First-principles data

| formula | symmetry | functional | remark | atomic volume [Å³/atom] |
|---|---|---|---|---|
| Ga3FeN4 | P-43m | r2SCAN meta-GGA | not the ground state | 11.5 |